Computed values

stishovite (SiO₂) [P4₂/mnm], Se on the Si site, 1 in every 8 substituted by r²SCAN (remark: doubtful) → substitution energy 9.68 eV
D022 TaNi3 [I4/mmm], (100) surface, 5.4 Å film by HSE06 (remark: doubtful: it includes the strain energy of another functional's geometry) → surface energy 2.97 J/m2
Sc₅Ge₂Te₂ [Cmce], Si on the Ge site, 1 in every 8 substituted by PBEsol → substitution energy 0.11 eV
Ca2AgGaSe4 [I-42m] by HSE06 → energy of formation -1.23 eV/atom
CrPdAs [P-62m] by PBEsol → density of states within about 0.4 eV of the Fermi level 0.607 states/eV per atom, spin polarisation near the Fermi level 20.73 %, largest spin moment on one atom 2.647 μB
Ta₂YN₄ [Cmcm], neutral Y monovacancy, supercell size: 42 atoms, reference: pure elements by PBEsol → defect formation energy 4.66 eV
PdBaS₂ [Cmcm] by r²SCAN → bulk modulus 46 GPa
Zn₂CuRu [R-3m], (10-10) surface plane, d_slab = 7.7 Å by r2SCAN+D3(BJ) → work function 4.45 eV
In₆Pd₂Rh [P-3m1], (11-20) surface plane, d_slab = 4.5 Å by r²SCAN → mean distance to the nearest neighbour 2.697 Å, distance between the film's outermost nuclei 2.404 Å, shortest distance between two atoms 2.627 Å
Sn₃Pd₂Ca₃ [C2/m], (010) surface plane, d_slab = 4.6 Å by PBEsol → surface energy 1.04 J/m2
AlB₄P₃As₂ [R3m], Sb on the P site (site 1 of 3), 1 in every 12 substituted by PBEsol → substitution energy 1.62 eV
VLi₂F₆ [P4₂/mnm], Zn on the Li site, 1 in every 8 substituted by WC (remark: doubtful: it includes the strain energy of another functional's geometry) → substitution energy 2.04 eV
SnAg₄Pd [C2/m], (010) surface plane, d_slab = 4.3 Å by optB88-vdW (remark: doubtful) → density of states within about 0.2 eV of the Fermi level 0.206 states/eV per atom
Rh₂SrBa₃H₁₀ [Pmm2] by PET-OMat-S (machine-learned potential) → bulk modulus 35 GPa
HgScRbBr₆ [P312], neutral Br monovacancy, calculated in a cell of 27 atoms by PBEsol (remark: doubtful: the moment doesn't fit the electron count, so bands are partly filled on this k-mesh) → theoretical widest gap near the Fermi level 1.428 eV, theoretical gap between filled and empty levels 0.000 eV
HgCd₃S₂Se₂ [R3m] by Stillinger-Weber (force field) (remark: without LO-TO splitting) → top optical phonon 357 cm-1